Computed values

Calculations on triclinic PbZnCu2S2Se2 in P1, #1 with WC yield a density of states within about 0.2 eV of the Fermi level of 0.259 states/eV per atom.